r2SCAN meta-GGA predicts that an O atom (bonded to 2 In and 1 Ga; 3.94 Å from the defect) at an O vacancy (charge 0; the missing O was bonded to 3 In; nearest metals In at 1.9 Å, In at 2.0 Å, In at 3.0 Å, Zn at 3.3 Å and In at 3.6 Å) in low-density a-InGaZnO4 (ρ = 4.75 g/cm³) (remark: not checked against measurements; a learned potential made the glass; with the core hole its sign may differ) has an initial-state chemical shift of the O 1s binding energy from its mean in the defect-free film of -0.11 eV and an O 1s BE shift (initial state only, same atom, defective minus pristine) of -0.01 eV.